Simulation summary

## H interstitial in amorphous In-Ga-Zn-O (In:Ga:Zn = 2:1:1), charge +1, as a hydroxyl whose O is bonded to In at 2.10 Å, In at 2.17 Å, In at 2.48 Å, with the next O 1.65 Å from H
DFT (r2SCAN) results
remark: a learned potential made the glass; this method's wavenumbers just missed their lab check
O-H stretching frequency in the harmonic approximation: 2989 1/cm
O-H bond length: 1.001 angstrom
net charge on H by Bader partitioning: 0.63 e

## H interstitial in amorphous In-Ga-Zn-O (In:Ga:Zn = 2:1:2), charge -1, as a hydroxyl whose O is bonded to Zn at 1.94 Å, Zn at 2.03 Å, In at 2.43 Å, with the next O 2.07 Å from H
DFT (r2SCAN) results
remark: a learned potential made the glass; this method's wavenumbers just missed their lab check
O-H stretching frequency in the harmonic approximation: 3551 1/cm
O-H bond length: 0.973 angstrom
net charge on H by Bader partitioning: 0.56 e

## interstitial H in amorphous Ga-Zn-O with an Ga/Zn atomic ratio of 1/5, charge -1, as a hydroxyl whose O is bonded to Zn at 2.07 Å, Zn at 2.07 Å, Zn at 2.11 Å, with the next O 2.1 Å from H
DFT (r2SCAN) results
remark: a learned potential made the glass; this method's wavenumbers just missed their lab check
O-H stretching frequency in the harmonic approximation: 3654 1/cm
O-H bond length: 0.969 angstrom
net charge on H by Bader partitioning: 0.57 e

## interstitial H in amorphous In-Zn oxide (In:Zn = 1:5), charge +1, as a hydroxyl whose O is bonded to Zn at 2.02 Å, Zn at 2.04 Å, Zn at 2.20 Å, with the next O 2.25 Å from H
DFT (r2SCAN) results
remark: a learned potential made the glass; this method's wavenumbers just missed their lab check
O-H stretching frequency in the harmonic approximation: 3604 1/cm
O-H bond length: 0.972 angstrom
net charge on H by Bader partitioning: 0.57 e

## interstitial H in amorphous Ga-Zn-O with an Ga/Zn atomic ratio of 1/1, charge -1, as a hydroxyl whose O is bonded to Zn at 2.06 Å, Zn at 2.08 Å, Ga at 2.09 Å, with the next O 1.95 Å from H
DFT (r2SCAN) results
remark: a learned potential made the glass; this method's wavenumbers just missed their lab check
O-H stretching frequency in the harmonic approximation: 3564 1/cm
O-H bond length: 0.974 angstrom
net charge on H by Bader partitioning: 0.60 e

## H interstitial in amorphous In-Ga-Zn-O (In:Ga:Zn = 4:2:3), charge -1, as a hydroxyl whose O is bonded to Zn at 2.01 Å, Zn at 2.05 Å, In at 2.25 Å, with the next O 1.82 Å from H
DFT (r2SCAN) results
remark: a learned potential made the glass; this method's wavenumbers just missed their lab check
O-H stretching frequency in the harmonic approximation: 3463 1/cm
O-H bond length: 0.978 angstrom
net charge on H by Bader partitioning: 0.60 e

## interstitial H in amorphous In-Ga oxide (In:Ga = 1:1), charge -1, as a hydroxyl whose O is bonded to Ga at 1.98 Å, Ga at 2.04 Å, In at 2.44 Å, with the next O 1.61 Å from H
DFT (r2SCAN) results
remark: a learned potential made the glass; this method's wavenumbers just missed their lab check
O-H stretching frequency in the harmonic approximation: 2976 1/cm
O-H bond length: 1.001 angstrom
net charge on H by Bader partitioning: 0.62 e

## H interstitial in amorphous In-Ga-Zn-O (In:Ga:Zn = 1:3:2), charge +1, as a hydroxyl whose O is bonded to Ga at 1.88 Å, Zn at 1.97 Å, Zn at 2.39 Å, with the next O 2.07 Å from H
DFT (r2SCAN) results
remark: a learned potential made the glass; this method's wavenumbers just missed their lab check
O-H stretching frequency in the harmonic approximation: 3465 1/cm
O-H bond length: 0.981 angstrom
net charge on H by Bader partitioning: 0.62 e

## interstitial H in amorphous In-Ga-Zn oxide (In:Ga:Zn = 1:3:6), charge -1, as a hydroxyl whose O is bonded to Zn at 1.92 Å, Zn at 2.05 Å, with the next O 1.76 Å from H
DFT (r2SCAN) results
remark: a learned potential made the glass; this method's wavenumbers just missed their lab check
O-H stretching frequency in the harmonic approximation: 3355 1/cm
O-H bond length: 0.982 angstrom
net charge on H by Bader partitioning: 0.60 e

## interstitial H in amorphous Sn-Zn oxide (Sn:Zn = 1:2), charge -1, as a hydroxyl whose O is bonded to Zn at 1.97 Å, Sn at 2.10 Å, with the next O 1.78 Å from H
DFT (r2SCAN) results
remark: a learned potential made the glass; this method's wavenumbers just missed their lab check
O-H stretching frequency in the harmonic approximation: 3129 1/cm
O-H bond length: 0.997 angstrom
net charge on H by Bader partitioning: 0.61 e

## interstitial H in amorphous In-Ga-Zn oxide (In:Ga:Zn = 2:3:1), charge -1, as a hydroxyl whose O is bonded to Ga at 1.93 Å, In at 2.14 Å, with the next O 1.74 Å from H
DFT (r2SCAN) results
remark: a learned potential made the glass; this method's wavenumbers just missed their lab check
O-H stretching frequency in the harmonic approximation: 3410 1/cm
O-H bond length: 0.977 angstrom
net charge on H by Bader partitioning: 0.61 e

## interstitial H in amorphous In-Ga-O with an In/Ga atomic ratio of 2/1, charge +1, as a hydroxyl whose O is bonded to In at 2.14 Å, In at 2.15 Å, with the next O 2.05 Å from H
DFT (r2SCAN) results
remark: a learned potential made the glass; this method's wavenumbers just missed their lab check
O-H stretching frequency in the harmonic approximation: 3538 1/cm
O-H bond length: 0.976 angstrom
net charge on H by Bader partitioning: 0.60 e